Task: estimate the r²SCAN+rVV10 result for a free-standing (100) film of 8 cation layers cut from rock salt (Fm-3m) MgO (at -2% biaxial strain, bare) (remark: not checked against measurements).
Answer: mean bond distance from surface O to its 5 nearest-neighbor cations 2.07 Å and mean QTAIM charge of surface O with 5 nearest-neighbour cations -1.67 e